Computed values

BaC2O5 (Pc) (gap: HSE06, wavelength: 266, thickness: 500) was studied in r²SCAN with independent particles and HSE06's gap, at long wavelengths, where its independent-particle refractive index in the long-wavelength limit equals 1.59 and its static birefringence Δn (IPA) equals 0.221.
Ti4N4IBr3 (P4mm) (wavelength: 850, thickness: 1500, diameter: 30, bias: 3, gap: HSE06, bands: hse06) was studied in HSE06, with r²SCAN's spin-orbit correction, where its calculated bandgap of the photodiode absorber equals 0.80 eV.
SrLa2Si2S2 (R-3m) was studied in DFT (r2SCAN), where its volume per atom equals 25 Å³ per atom.
Measurements on AlAs (F-43m) find a band gap of 2.2 eV (zinc blende, 300 K). Within hybrid DFT (HSE06), zinc-blende aluminium arsenide is found to have a calculated bandgap energy of 2.1 eV.
Within DFT (r2SCAN), Sc6O5 (C2/m) is found to have a ΔE_f of -2.9 eV atom⁻¹.
HfZnGa2(101) surface (P4/mmm) was studied in DFT (PBEsol), where its WF equals 4.1 eV.
Within r²SCAN+U, Ta2V4O9 (P3c1) is found to have a magnetization M of 0.0 μB per atom.
Within r²SCAN+rVV10, RhPdIn2 (P4/mmm) is found to have a shear modulus G of 35 GPa and an elastic modulus of 98 GPa.
rock-salt magnesium sulphide was studied in hybrid DFT (HSE06), where its calculated bandgap energy equals 3.8 eV.
Within r²SCAN+rVV10, MgCd3Ge2Te3Se3 (R3m) is found to have a shear modulus G of 17 GPa and an elastic modulus of 46 GPa.
Within Meep, on r²SCAN with the gap of HSE06, CuAlGe2P4 (I-4) is found to have an extinction ratio of the wire grid at 365 nm of 31.2 dB and a transmission of the wire grid at 365 nm of 63 %.
Within the bands' velocities (r²SCAN, with PBEsol's spin-orbit correction), HfTiOs2 (Fm-3m) (spin-orbit: if heavy) is found to have a plasma frequency ω_p (r²SCAN, with any spin-orbit correction) of 2.89 eV.
Within r²SCAN+U, Ag4Ni2TeO7 (C2) is found to have a largest site-resolved magnetic moment of 1.68 Bohr magnetons, a net magnetization of 0.00 T, a spin polarization ratio at the Fermi energy (absolute value) of 0.00 % and a magnetic energy difference ΔE = E_other − E_FM (lowest-energy other order) of -4 meV per magnetic atom.
BONH2 (P21/c) was studied in an optimally tuned hybrid, where its calculated bandgap energy equals 7.8 eV.
Within r²SCAN+rVV10, In2GeTe3 (Immm) is found to have a calculated bandgap energy of 0.0 eV.
Sc3HfN4 (Pm-3m) was studied in DFT (r2SCAN), where its √⟨v_F²⟩ equals 9.03 10⁵ m/s, its unscreened plasma frequency along a equals 5.07 eV, its plasma energy along the b direction equals 5.07 eV and its plasma frequency ω_p along c equals 5.07 eV.
Within DFT (r2SCAN), MoAlB4 (P6/mmm) is found to have a ρ_calc of 5.36 g/cm^3, a ΔE vs. competing phases of 85 meV per atom, an E_coh per atom of 5.84 eV atom⁻¹ and a DOS at the Fermi level of 0.38 per eV per atom.
Sc3Sb2Te (Cmcm) was studied in DFT (r2SCAN), where its ρ_calc equals 5.40 g/cm^3, its ΔE vs. competing phases equals -6 meV per atom, its E_coh per atom equals 4.47 eV atom⁻¹ and its DOS at the Fermi level equals 0.43 per eV per atom.
Within hybrid DFT (HSE06), Hf3Ti4GeO16 (P2/c) is found to have a calculated bandgap energy of 4.7 eV.
Pb7Sb2F20 (C2/m) was studied in r²SCAN, of the electrons alone, at long wavelengths, where its birefringence magnitude equals 0.041 and its refractive index n equals 1.783.
InMoO4 (Cmmm) was studied in r²SCAN+U (remark: without scattering by spins), where its lattice thermal conductivity along the a axis at 300 K from the Boltzmann transport equation with r2SCAN+U equals 14.26 W/m-K, its b-axis lattice thermal conductivity κ_l at T = 300 K from Boltzmann transport theory at the r²SCAN+U level equals 9.74 W/m-K, its c-axis lattice thermal conductivity at 300 K from the Boltzmann transport equation with r2SCAN+U equals 27.94 W/m-K, its r2SCAN+U Boltzmann-transport lattice thermal conductivity κ_l along the highest-κ direction at 300 K equals 27.94 W/m-K and its κ_l,avg (300 K, isotopically pure, BTE, r²SCAN+U) equals 17.49 W/m-K.
Ta3SeS8(103) surface (P21/m) was studied in r²SCAN+D3, where its surface energy per unit area equals 0.3 J/m^2.
ScMo(BO3)2 (R-3) was studied in HSE06, on the structure from r²SCAN+U, where its high-frequency dielectric constant equals 3.73.
Within DFT (r2SCAN), Ba2In5Sn12 (Fd-3m) is found to have a magnetization M of 0.0 μB per atom.
Ca3InO (Pm-3m) was studied in DFT (r2SCAN), where its shear modulus G equals 30 GPa and its elastic modulus equals 76 GPa.
Within DFT (PBEsol), In8PbSn2 (I4/mmm) is found to have a ΔE_f of 0.0 eV atom⁻¹.
Within r²SCAN+rVV10, GeSb2 (P-3m1) is found to have a ΔE_f of 0.1 eV atom⁻¹.
Within r²SCAN+U, V2W3O14 (P21/c) is found to have a magnetization M of 0.0 μB per atom.
MnNiSi4 (P4/mmm) was studied in DFT (r2SCAN) (remark: the magnetic order is undecided), where its largest site-resolved magnetic moment equals 1.69 Bohr magnetons, its net magnetization equals 0.00 T, its spin polarization ratio at the Fermi energy (absolute value) equals 0.00 % and its magnetic energy difference ΔE = E_other − E_FM (lowest-energy other order) equals -1.2 meV per magnetic atom.
K5Na2Mg7H8F13 (P-4m2) was studied in DFT (r2SCAN), where its ρ_calc equals 2.56 g/cm^3, its ΔE vs. competing phases equals 29 meV per atom and its E_coh per atom equals 3.69 eV atom⁻¹.
Within r²SCANh, cubic strontium hafnium oxide (Pm-3m) is found to have a magnetization M of 0.0 μB per atom.
Within DFT (r2SCAN), PbAl2Te4 (Pccn) is found to have a ΔE_f of -0.5 eV atom⁻¹.